Simulation summary

Within HSE06+D3, TiZnSb2 in I-42d is found to have a computed least direct gap of 1.37 eV, a density of 5.24 g/cm³ and an energy above competing phases of 622 meV/atom.